bare Cu(111) surface, ordered monolayer of the thiol C6H6S (R-SH → RS* + ½ H2, R = phenyl) | r2SCAN+rVV10 on rev-vdW-DF2 geometries (remark: not checked against measurements; without the metal adatoms that real thiolates bind; a small difference, which magnifies errors) | ΔE_rxn per additional molecule for a coverage change from 3.64 to 4.55 nm⁻² (exothermic if negative): -1.3 eV | ΔE_rxn per additional molecule for a coverage change from 4.55 to 5.21 nm⁻² (exothermic if negative): 0.0 eV
bare Ag(111), ordered monolayer of the thiol C11H24S (R-SH → RS* + ½ H2, R = undecyl) | optB88-vdW on rev-vdW-DF2 geometries (remark: not checked against measurements; without the metal adatoms that real thiolates bind; a small difference, which magnifies errors) | ΔE_rxn per additional molecule for a coverage change from 3.97 to 4.63 nm⁻² (exothermic if negative): -2.1 eV | ΔE_rxn per additional molecule for a coverage change from 4.63 to 5.56 nm⁻² (exothermic if negative): -1.7 eV